r²SCAN+D3(BJ)-ATM+SOC gives a (010)-oriented surface of Cu$_{2}$GeHgSSe$_{3}$ in No. 8 (thickness t = 16.1 Å) (remark: doubtful: it includes the strain energy of another functional's geometry) a surface energy γ of 0.60 J/m^2.
HSE06 gives a La$_{Sr}$ center in IrNiO$_{6}$Sr$_{2}$ in No. 87 (site fraction 1/8) a computed widest gap in the density of states around E$_{F}$ of 0.957 eV, a computed energy of the lowest unoccupied state relative to the highest occupied state of 0.000 eV, a total spin moment m$_{s}$ of the cell of 19 Bohr magnetons and a largest atomic spin magnetic moment of 1.776 Bohr magnetons.
r²SCAN predicts that an In$_{Zn}$ center (site 2 of 2) in Cd$_{2}$S$_{5}$Zn$_{3}$ in No. 5 (site fraction 1/9) has a substitutional energy of 1.74 eV.
HISS predicts that a (010)-oriented surface of ClF$_{2}$GeK in No. 11 (thickness t = 5.9 Å) has a computed direct band gap of 5.614 eV.